First-principles data

When BaPtBiO6 [P312] is calculated with AM05, the density of states within about 0.2 eV of the Fermi energy is 0.869 states/eV per atom.